Simulation summary

Formula  System  Theory  Remark  Result
H-covered Ge(110) surface, apart from the reacting sites  reaction SiF4(g) → SiF3* + F* (dissociative adsorption) at two bonded surface atoms (bare Ge and bare Ge), A = 1.36 nm² per surface cell  transition-state theory on rev-vdW-DF2//r2SCAN+rVV10  r2SCAN+rVV10 missed its lab check on barriers; a higher saddle may lie on the way  log10 r (r in s⁻¹ per free site), from the gas phase at 1 Torr and 300 °C -4.9; log10 r (r in s⁻¹ per free site), from the gas phase at 1 Torr and 400 °C -3.9; log10 r (r in s⁻¹ per free site), from the gas phase at 1 Torr and 500 °C -3.1; log10 of the rate coefficient in s⁻¹ for crossing the barrier out of the adsorbed state at 300 °C 3.8
a-SiO2 surface with an areal OH density of 4.1 × 10¹⁴ cm⁻²  reaction (O)2SiH(NMe2)* + H2O → (O)2SiH(OH)* + HNMe2 (co-reactant's ligand exchange; following O-H* + SiH(NMe2)3 → O-SiH(NMe2)2* + HNMe2 and then O-H* + O-SiH(NMe2)2* → (O)2SiH(NMe2)* + HNMe2; the grafted Si is bonded to two O of the surface), in-plane supercell area of 1.45 nm²  transition-state theory on RPBE//r2SCAN+rVV10  r2SCAN+rVV10 missed its lab check on barriers; one patch of a glass that a learned potential made  log10 of the barrier-crossing rate in s⁻¹ per vacant site from the gas phase at 100 °C and 1 Torr -8.3; log10 of the barrier-crossing rate in s⁻¹ per vacant site from the gas phase at 200 °C and 1 Torr -6.3; log10 of the barrier-crossing rate in s⁻¹ per vacant site from the gas phase at 300 °C and 1 Torr -4.9; log10 of the barrier-crossing rate in s⁻¹ per vacant site from the gas phase at 400 °C and 1 Torr -4.0
clean Si(111)-2×2 with adatoms  reaction Si3H8(g) → SiH(SiH3)2* + H* (dissociative adsorption; SiH(SiH3)2 goes to the Si adatom and H to the Si rest atom) at an adatom and the nearest rest atom (bare Si and bare Si), in-plane supercell area of 1.54 nm²  transition-state theory on HSE06-D3(BJ)//r2SCAN+rVV10  r2SCAN+rVV10 missed its lab check on barriers  log10 of the barrier-crossing rate in s⁻¹ per vacant site from the gas phase at 400 °C and 1 Torr 1.7; log10 of the barrier-crossing rate in s⁻¹ per vacant site from the gas phase at 600 °C and 1 Torr 1.7; log10 of the barrier-crossing rate in s⁻¹ per vacant site from the gas phase at 800 °C and 1 Torr 1.7; log10 of the barrier-crossing rate in s⁻¹ per vacant site from the gas phase at 1000 °C and 1 Torr 1.8; common logarithm of the rate coefficient in s⁻¹ for reaction from the adsorbed state at T = 400 °C 8.0; common logarithm of the rate coefficient in s⁻¹ for reaction from the adsorbed state at T = 600 °C 8.9